First-principles data

The reaction [C4H9S]* + AlHMe2 → Me* + [C4H9S]AlHMe (AlHMe2 = hydridodimethylaluminium) at a full inhibitor layer of butanethiol (bound by BuSH → C4H9S* + ½ H2; 5.6 per nm²) on pristine TiN(100) (surface cell area 1.78 nm², p = 10 Pa) was studied in transition-state theory on r2SCAN+rVV10 (remark: not checked against measurements; from a constrained structure, not a true saddle; in the adsorbed product the ligand only bridges to the surface; its electronic state is in doubt; other bonds change too; the reference layer relaxed to a lower form; the top may be a constrained point on the way into the layer; with estimated vibrations), where its log10 of the net rate per site in s⁻¹ at 150 °C, ignoring competing reactions equals -11.1, its log10 of the net rate per site in s⁻¹ at 250 °C, ignoring competing reactions equals -8.9 and its log10 of the net rate per site in s⁻¹ at 350 °C, ignoring competing reactions equals -7.4. Within transition-state theory on optB88-vdW//r2SCAN+rVV10, the reaction O-H* + HfCl4 → O-HfCl3* + HCl at a full inhibitor layer of butanethiol (bound by BuSH + OH* → C4H9S* + H2O; 5.8 per nm²) on hydroxylated (0001) face of hexagonal La2O3 at an areal OH density of 10.0 nm⁻² (surface cell area 1.20 nm², p = 10 Pa) (remark: not checked against measurements; a higher saddle may lie on the way; from a constrained structure, not a true saddle; other bonds change too; the slab has a lower form; the surface has many forms, and lower ones may exist; with estimated vibrations) is found to have a log10 of the net rate per site in s⁻¹ at 150 °C, ignoring competing reactions of -22.4, a log10 of the net rate per site in s⁻¹ at 250 °C, ignoring competing reactions of -18.2 and a log10 of the net rate per site in s⁻¹ at 350 °C, ignoring competing reactions of -15.3. The reaction O-[C3H9Si]* + InMe3 → O-InMe2* + [C3H9Si]Me (InMe3 = trimethylindium) at a full inhibitor layer of (dimethylamino)trimethylsilane (bound by SiMe3(NMe2) + H* → SiC3H9* + C2H7N; 2.5 per nm²) on amorphous HfO2 with 6.7 OH per nm² (1.19 nm² cell, gas at 10 Pa) was studied in transition-state theory on HSE06-D3(BJ)//r2SCAN+rVV10 (remark: not checked against measurements; from a constrained structure, not a true saddle; one patch of a glass that a learned potential made; with estimated vibrations), where its log10 of the net rate per site in s⁻¹ at 150 °C, ignoring competing reactions equals -16.4, its log10 of the net rate per site in s⁻¹ at 250 °C, ignoring competing reactions equals -13.9 and its log10 of the net rate per site in s⁻¹ at 350 °C, ignoring competing reactions equals -12.3. The reaction N-H* + HfCp(NMe2)3 → N-Hf(C5H5)(NMe2)2* + HNMe2 (HfCp(NMe2)3 = (cyclopentadienyl)tris(dimethylamido)hafnium) on α-cristobalite SiO2(101) with 4.9 NH2 per nm² (1.63 nm² cell, gas at 10 Pa) was studied in transition-state theory on r2SCAN+rVV10 (remark: this method missed its lab check on sticking probabilities; the slab has a lower form; the surface is metastable, as it has a lower form), where its log10 of the net rate per site in s⁻¹ at 150 °C, ignoring competing reactions equals 0.3, its log10 of the net rate per site in s⁻¹ at 250 °C, ignoring competing reactions equals -0.6, its log10 of the net rate per site in s⁻¹ at 350 °C, ignoring competing reactions equals -1.2 and its log10 of the net rate per site in s⁻¹ at 450 °C, ignoring competing reactions equals -1.5. Within transition-state theory on optB88-vdW//r2SCAN+rVV10, the reaction Ru(EtCp)2 → C14H17Ru* + H* (by C-H scission, on the surface's metal atoms; Ru(EtCp)2 = bis(ethylcyclopentadienyl)ruthenium) on Mo(110)-(2×1)-O (0.5 ML, threefold hollow sites) (surface cell area 1.12 nm², p = 10 Pa) (remark: r2SCAN+rVV10 missed its lab check on sticking probabilities; assumes that the H is carried off) is found to have a log10 of the net rate per site in s⁻¹ at 150 °C, ignoring competing reactions of 3.9, a log10 of the net rate per site in s⁻¹ at 250 °C, ignoring competing reactions of 3.4, a log10 of the net rate per site in s⁻¹ at 350 °C, ignoring competing reactions of 2.7 and a log10 of the net rate per site in s⁻¹ at 450 °C, ignoring competing reactions of 2.3. The reaction [C5H14NSi]* + Al(iBu)3 → iBu* + [C5H14NSi]Al(iBu)2* (Al(iBu)3 = triisobutylaluminium) at a full inhibitor layer of (dimethylamino)trimethylsilane (bound by SiMe3(NMe2) → SiC5H14N* + ½ H2; 2.0 per nm²) on pristine W(110) (surface cell area 1.48 nm², p = 10 Pa) was studied in transition-state theory on r2SCAN+rVV10 (remark: not checked against measurements; the product can fall back, so it assumes a further step that takes 1 s; with estimated vibrations), where its log10 of the net rate per site in s⁻¹ at 150 °C, ignoring competing reactions equals -25.6, its log10 of the net rate per site in s⁻¹ at 250 °C, ignoring competing reactions equals -21.5 and its log10 of the net rate per site in s⁻¹ at 350 °C, ignoring competing reactions equals -20.1. The reaction [C8H18O3P]* + Mo(CO)6 → [C8H18O3P]Mo(CO)5* + CO at a full inhibitor layer of octylphosphonic acid (bound by OctPO3H2 → OctPO3H2*; 4.5 per nm²), less one molecule per cell, on amorphous Al2O3 with 7.2 OH per nm² (1.11 nm² cell, gas at 10 Pa) was studied in transition-state theory on optB88-vdW//r2SCAN+rVV10 (remark: not checked against measurements; one patch of a glass that a learned potential made; the reference layer relaxed to a lower form; the slab has a lower form; with estimated vibrations), where its log10 of the net rate per site in s⁻¹ at 150 °C, ignoring competing reactions equals -13.0, its log10 of the net rate per site in s⁻¹ at 250 °C, ignoring competing reactions equals -10.6 and its log10 of the net rate per site in s⁻¹ at 350 °C, ignoring competing reactions equals -8.9. The reaction Mo(PhEt)(PhEt·H)* + H2 → MoH(PhEt)(PhEt·H)* + H* (with that H on an atom that held the fragment) on β-Si3N4(0001) with 6.0 OH and 6.0 NH per nm², carrying the product of O-H* + Mo(PhEt)2 → O-Mo(PhEt)(PhEt·H)* (1.50 nm² cell, gas at 10 Pa) was studied in transition-state theory on r2SCAN+rVV10 (remark: not checked against measurements; a by-product's leaving isn't counted; a lower path may exist; a product has no bond to the surface, and might desorb; other bonds change too; the product can fall back, so it assumes a further step that takes 1 s; the reference surface relaxed to a lower form; the slab has a lower form; the surface rearranged as it relaxed), where its log10 of the net rate per site in s⁻¹ at 150 °C, ignoring competing reactions equals -8.6, its log10 of the net rate per site in s⁻¹ at 250 °C, ignoring competing reactions equals -6.8, its log10 of the net rate per site in s⁻¹ at 350 °C, ignoring competing reactions equals -7.2 and its log10 of the net rate per site in s⁻¹ at 450 °C, ignoring competing reactions equals -7.7. Within transition-state theory on optB88-vdW//r2SCAN+rVV10, the reaction [C2H3O2]* + Ta(NMe2)5 → NMe2* + [C2H3O2]Ta(NMe2)4* (Ta(NMe2)5 = pentakis(dimethylamido)tantalum) at a full inhibitor layer of acetic acid (bound by AcOH → C2H3O2* + ½ H2; 5.2 per nm²), less one molecule per cell, on bare TaN(100) (cubic, distorted) (surface cell area 1.54 nm², p = 10 Pa) (remark: not checked against measurements; from a constrained structure, not a true saddle; its electronic state is in doubt; other bonds change too; the ideal slab's distortion is peculiar to this cell; with estimated vibrations) is found to have a log10 of the net rate per site in s⁻¹ at 150 °C, ignoring competing reactions of -27.8, a log10 of the net rate per site in s⁻¹ at 250 °C, ignoring competing reactions of -23.5 and a log10 of the net rate per site in s⁻¹ at 350 °C, ignoring competing reactions of -20.6. Within transition-state theory on optB88-vdW//r2SCAN+rVV10, the reaction MoCl5 → MoCl4* + Cl* at a full inhibitor layer of aniline (bound by aniline + OH* → C6H6N* + H2O; 3.8 per nm²), less one molecule per cell, on disordered RuO2 layer on Ru(0001), with 3.8 OH per nm² (a model of ruthenium's native oxide) (surface cell area 1.57 nm², p = 10 Pa) (remark: not checked against measurements; from a constrained structure, not a true saddle; its electronic state is in doubt; one patch of a glass that a learned potential made; the product can fall back, so it assumes a further step that takes 1 s; with estimated vibrations) is found to have a log10 of the net rate per site in s⁻¹ at 250 °C, ignoring competing reactions of 4.1, a log10 of the net rate per site in s⁻¹ at 400 °C, ignoring competing reactions of 4.1 and a log10 of the net rate per site in s⁻¹ at 550 °C, ignoring competing reactions of 2.5. The reaction Ru(tmm)(CO)3 → Ru(tmm)(CO)2* + CO* (Ru(tmm)(CO)3 = tricarbonyl(trimethylenemethane)ruthenium) at a full inhibitor layer of 1-hexene (bound by BuCHCH2 → C6H11* + ½ H2; 2.7 per nm²), less one molecule per cell, on pristine Cu(111) (surface cell area 1.48 nm², p = 10 Pa) was studied in transition-state theory on r2SCAN+rVV10 (remark: not checked against measurements; an unconfirmed saddle; the inhibitors move aside, over an unknown barrier; the product can fall back, so it assumes a further step that takes 1 s; with estimated vibrations), where its log10 of the net rate per site in s⁻¹ at 150 °C, ignoring competing reactions equals 4.2, its log10 of the net rate per site in s⁻¹ at 250 °C, ignoring competing reactions equals 2.3 and its log10 of the net rate per site in s⁻¹ at 350 °C, ignoring competing reactions equals -0.2. The reaction Ge-H* + MoOCl4 → Ge-MoOCl3* + HCl on germanium (100) surface, 2×1 dimer reconstruction, with one hydrogen atom on each dimer atom (surface cell area 1.28 nm², p = 10 Pa) was studied in transition-state theory on HSE06-D3(BJ)//r2SCAN+rVV10 (remark: r2SCAN+rVV10 missed its lab check on sticking probabilities; an electron probably moves on adsorption; its electronic state is in doubt; the path was followed in a higher electronic state; with estimated vibrations), where its log10 of the net rate per site in s⁻¹ at 150 °C, ignoring competing reactions equals 1.8, its log10 of the net rate per site in s⁻¹ at 250 °C, ignoring competing reactions equals 2.2, its log10 of the net rate per site in s⁻¹ at 350 °C, ignoring competing reactions equals 1.9 and its log10 of the net rate per site in s⁻¹ at 450 °C, ignoring competing reactions equals 1.6. The reaction O-H* + Ru(cymene)(chd) → O-Ru(cymene)(chd·H)* (Ru(cymene)(chd) = (1,3-cyclohexadiene)(p-cymene)ruthenium) on amorphous Ta2O5 with 4.7 OH per nm² (1.27 nm² cell, gas at 10 Pa) was studied in transition-state theory on ωB97M-V//r2SCAN+rVV10 (remark: r2SCAN+rVV10 missed its lab check on sticking probabilities; a lower path may exist; one patch of a glass that a learned potential made; other bonds change too; the product can fall back, so it assumes a further step that takes 1 s; the slab has a lower form), where its log10 of the net rate per site in s⁻¹ at 150 °C, ignoring competing reactions equals -7.4, its log10 of the net rate per site in s⁻¹ at 250 °C, ignoring competing reactions equals -6.9, its log10 of the net rate per site in s⁻¹ at 350 °C, ignoring competing reactions equals -8.4 and its log10 of the net rate per site in s⁻¹ at 450 °C, ignoring competing reactions equals -9.6. The reaction O-H* + Ru(EtCp)2 → O-Ru(EtCp)* + EtCpH (Ru(EtCp)2 = bis(ethylcyclopentadienyl)ruthenium) at a full inhibitor layer of pyridine (bound by pyridine → C5H4N* + H*; 2.0 per nm²) on a-MoO3 surface (4.1 OH nm⁻²) representing the native oxide of molybdenum (surface cell area 1.46 nm², p = 10 Pa) was studied in transition-state theory on rev-vdW-DF2//r2SCAN+rVV10 (remark: not checked against measurements; a higher saddle may lie on the way; a structure isn't fully relaxed; its electronic state is in doubt; no saddle was found; one patch of a glass that a learned potential made; the products lie above the transition state; with estimated vibrations), where its log10 of the net rate per site in s⁻¹ at 150 °C, ignoring competing reactions equals -10.9, its log10 of the net rate per site in s⁻¹ at 250 °C, ignoring competing reactions equals -8.0 and its log10 of the net rate per site in s⁻¹ at 350 °C, ignoring competing reactions equals -6.0. Within transition-state theory on rev-vdW-DF2//r2SCAN+rVV10, the reaction Hf(NMe2)4 → C8H23HfN4* + H* (by C-H scission; Hf(NMe2)4 = tetrakis(dimethylamido)hafnium) at a full inhibitor layer of butylphosphonic acid (bound by BuPO3H2 → PC4H10O3* + ½ H2; 5.4 per nm²) on pristine Co(0001) (surface cell area 1.47 nm², p = 10 Pa) (remark: not checked against measurements; a surface atom is drawn up, over an unknown barrier; from a constrained structure, not a true saddle; the final products' energy is unknown; with estimated vibrations) is found to have a log10 of the net rate per site in s⁻¹ at 150 °C, ignoring competing reactions of -83.0, a log10 of the net rate per site in s⁻¹ at 250 °C, ignoring competing reactions of -68.2 and a log10 of the net rate per site in s⁻¹ at 350 °C, ignoring competing reactions of -58.1. Within transition-state theory on rev-vdW-DF2//r2SCAN+rVV10, the reaction MoOCl3* + H2 → MoHCl3(OH)* on hydroxylated m-ZrO2(-111) at a bridging OH density of 4.5 per nm², functionalised by O-H* + MoOCl4 → O-MoOCl3* + HCl (surface cell area 1.33 nm², p = 10 Pa) (remark: not checked against measurements; the product can fall back, so it assumes a further step that takes 1 s; with estimated vibrations) is found to have a log10 of the net rate per site in s⁻¹ at 150 °C, ignoring competing reactions of -21.4, a log10 of the net rate per site in s⁻¹ at 250 °C, ignoring competing reactions of -19.5, a log10 of the net rate per site in s⁻¹ at 350 °C, ignoring competing reactions of -18.2 and a log10 of the net rate per site in s⁻¹ at 450 °C, ignoring competing reactions of -17.3.